Computed values

- CuPaSe3Tl [Cmcm, No. 63]: r²SCAN+rVV10 Vzz(Tl) 3.31 ×10²¹ V/m², asymmetry parameter of the electric field gradient at Tl 0.02, Vzz(Cu) 0.33 ×10²¹ V/m², asymmetry parameter of the electric field gradient at Cu 0.70, absolute value of the nuclear quadrupole coupling constant of copper 1.77 MHz, highest Cu NQR frequency 0.956 MHz
- Rh2NiSn [I4/mmm]: r2SCAN meta-GGA Vzz(Rh) 3.37 ×10²¹ V/m², asymmetry parameter of the electric field gradient at Rh 0.00, Vzz(Ni) 4.74 ×10²¹ V/m², asymmetry parameter of the electric field gradient at Ni 0.00, absolute value of the nuclear quadrupole coupling constant of nickel 18.6 MHz, highest Ni NQR frequency 9.29 MHz
- CaIn4MgS8 [R3m, No. 160]: r2SCAN meta-GGA Vzz(Ca) 0.57 ×10²¹ V/m², asymmetry parameter of the electric field gradient at Ca 0.00, absolute value of the nuclear quadrupole coupling constant of calcium 0.562 MHz, highest Ca NQR frequency 0.121 MHz, Vzz(Mg) -0.14 ×10²¹ V/m², asymmetry parameter of the electric field gradient at Mg 0.00
- InScSn [Cmcm, No. 63]: r2SCAN meta-GGA Vzz(Sc) 0.19 ×10²¹ V/m², asymmetry parameter of the electric field gradient at Sc 0.40, absolute value of the nuclear quadrupole coupling constant of scandium 1.02 MHz, highest Sc NQR frequency 0.215 MHz, Vzz(In) 2.33 ×10²¹ V/m², asymmetry parameter of the electric field gradient at In 0.40
- Hg5Sb2Br5 [P-1]: r²SCAN+rVV10 Vzz(Sb) 42.7 ×10²¹ V/m², asymmetry parameter of the electric field gradient at Sb 0.03, absolute value of the nuclear quadrupole coupling constant of antimony 561 MHz, highest Sb NQR frequency 168 MHz
- KP2S6Sm [P21, No. 4]: r2SCAN meta-GGA Vzz(K) 0.54 ×10²¹ V/m², asymmetry parameter of the electric field gradient at K 0.67, absolute value of the nuclear quadrupole coupling constant of potassium 0.786 MHz, highest K NQR frequency 0.421 MHz
- HgI4InRb [C2/m, No. 12]: r²SCAN+rVV10 Vzz(Rb) -1.72 ×10²¹ V/m², asymmetry parameter of the electric field gradient at Rb 0.49, absolute value of the nuclear quadrupole coupling constant of rubidium 5.54 MHz, highest Rb NQR frequency 2.88 MHz, Vzz(In) -1.59 ×10²¹ V/m², asymmetry parameter of the electric field gradient at In 0.57
- Nb12Sn3Zn [Pmmm, No. 47]: r2SCAN meta-GGA Vzz(Zn) -0.17 ×10²¹ V/m², asymmetry parameter of the electric field gradient at Zn 0.57, absolute value of the nuclear quadrupole coupling constant of zinc 0.499 MHz, highest Zn NQR frequency 0.142 MHz
- HfNSnZr [P-6m2, No. 187]: r2SCAN meta-GGA Vzz(Hf) 6.98 ×10²¹ V/m², asymmetry parameter of the electric field gradient at Hf 0.00, absolute value of the nuclear quadrupole coupling constant of hafnium 569 MHz, highest Hf NQR frequency 122 MHz, Vzz(Zr) 2.23 ×10²¹ V/m², asymmetry parameter of the electric field gradient at Zr 0.00
- BaS [P63/mmc]: r²SCAN+rVV10 Vzz(Ba) -8.01 ×10²¹ V/m², asymmetry parameter of the electric field gradient at Ba 0.00, absolute value of the nuclear quadrupole coupling constant of barium 45.7 MHz, highest Ba NQR frequency 22.9 MHz, Vzz(S) -0.73 ×10²¹ V/m², asymmetry parameter of the electric field gradient at S 0.00
- AlPdY4 [C2/c, No. 15]: r2SCAN meta-GGA Vzz(Pd) 12.5 ×10²¹ V/m², asymmetry parameter of the electric field gradient at Pd 0.54, absolute value of the nuclear quadrupole coupling constant of palladium 200 MHz, highest Pd NQR frequency 57.2 MHz, Vzz(Al) 2.53 ×10²¹ V/m², asymmetry parameter of the electric field gradient at Al 0.29
- C13H14FIN2 [P-1, No. 2]: r²SCAN+rVV10 Vzz(I) 114 ×10²¹ V/m², asymmetry parameter of the electric field gradient at I 0.08, absolute value of the nuclear quadrupole coupling constant of iodine 1896 MHz, highest I NQR frequency 568 MHz, Vzz(F) 27.2 ×10²¹ V/m², asymmetry parameter of the electric field gradient at F 0.17
- LaMg3Zn [P21/m, No. 11]: r2SCAN meta-GGA Vzz(La) -5.91 ×10²¹ V/m², asymmetry parameter of the electric field gradient at La 0.83, absolute value of the nuclear quadrupole coupling constant of lanthanum 29.4 MHz, highest La NQR frequency 5.84 MHz, Vzz(Zn) -2.09 ×10²¹ V/m², asymmetry parameter of the electric field gradient at Zn 0.83
- CuIr4P3Y2 [P-4m2, No. 115]: r2SCAN meta-GGA Vzz(Y) 2.40 ×10²¹ V/m², asymmetry parameter of the electric field gradient at Y 0.76, Vzz(Cu) -1.01 ×10²¹ V/m², asymmetry parameter of the electric field gradient at Cu 0.00, absolute value of the nuclear quadrupole coupling constant of copper 5.39 MHz, highest Cu NQR frequency 2.69 MHz
- Na2O2Pt [Immm, No. 71]: r2SCAN meta-GGA Vzz(Na) -1.92 ×10²¹ V/m², asymmetry parameter of the electric field gradient at Na 0.14, absolute value of the nuclear quadrupole coupling constant of sodium 4.82 MHz, highest Na NQR frequency 2.42 MHz, Vzz(O) -10.4 ×10²¹ V/m², asymmetry parameter of the electric field gradient at O 0.59
- In2RuSc2 [I4/mmm, No. 139]: r2SCAN meta-GGA Vzz(Sc) 0.96 ×10²¹ V/m², asymmetry parameter of the electric field gradient at Sc 0.00, absolute value of the nuclear quadrupole coupling constant of scandium 5.11 MHz, highest Sc NQR frequency 1.10 MHz, Vzz(Ru) 8.74 ×10²¹ V/m², asymmetry parameter of the electric field gradient at Ru 0.00
- AgBr6KMn2 [C2/c, No. 15]: r²SCAN+U+rVV10 Vzz(Mn) -1.28 ×10²¹ V/m², asymmetry parameter of the electric field gradient at Mn 0.98, absolute value of the nuclear quadrupole coupling constant of manganese 10.2 MHz, highest Mn NQR frequency 2.71 MHz
- Ag2FePd9 [P4/mmm, No. 123]: r2SCAN meta-GGA Vzz(Fe) -1.06 ×10²¹ V/m², asymmetry parameter of the electric field gradient at Fe 0.00, Vzz(Ag) 0.68 ×10²¹ V/m², asymmetry parameter of the electric field gradient at Ag 0.00
- CsMgAlF6 [Imma]: r2SCAN meta-GGA Vzz(Cs) 0.91 ×10²¹ V/m², asymmetry parameter of the electric field gradient at Cs 0.19, absolute value of the nuclear quadrupole coupling constant of cesium 0.076 MHz, highest Cs NQR frequency 0.016 MHz, Vzz(Mg) -1.18 ×10²¹ V/m², asymmetry parameter of the electric field gradient at Mg 0.04
- C9H11N3O2S [P-1, No. 2]: r²SCAN+rVV10 Vzz(S) 21.2 ×10²¹ V/m², asymmetry parameter of the electric field gradient at S 0.50, absolute value of the nuclear quadrupole coupling constant of sulfur 35.6 MHz, highest S NQR frequency 18.5 MHz
- Bi2La [Cmmm, No. 65]: r²SCAN+rVV10 Vzz(La) 2.67 ×10²¹ V/m², asymmetry parameter of the electric field gradient at La 0.22, absolute value of the nuclear quadrupole coupling constant of lanthanum 13.3 MHz, highest La NQR frequency 2.84 MHz
- Al3Au8Zn2 [Cmmm, No. 65]: r2SCAN meta-GGA Vzz(Zn) 3.31 ×10²¹ V/m², asymmetry parameter of the electric field gradient at Zn 0.36, absolute value of the nuclear quadrupole coupling constant of zinc 9.77 MHz, highest Zn NQR frequency 2.86 MHz
- Ba3WO6 [P21/c]: r2SCAN meta-GGA Vzz(W) 3.83 ×10²¹ V/m², asymmetry parameter of the electric field gradient at W 0.80
- Ca2FeO6W [P-1, No. 2]: r²SCAN+U Vzz(Ca) -2.81 ×10²¹ V/m², asymmetry parameter of the electric field gradient at Ca 0.63, absolute value of the nuclear quadrupole coupling constant of calcium 2.78 MHz, highest Ca NQR frequency 0.570 MHz, Vzz(Fe) 15.6 ×10²¹ V/m², asymmetry parameter of the electric field gradient at Fe 0.37